{"formula": "MgMnCo2 intermetallic", "sg": "P4/mmm", "case": "under biaxial strain of -0.75% in the (001) plane", "xc": "DFT-r2SCAN", "perpendicular strain ε⊥ along the (001) normal [%]": 0.723}